Calculated properties

We ran PBEsol on Ti3TaAl2C2 (space group P3m1, No. 156) and found that its volume per atom is 13.7 Å³ per atom.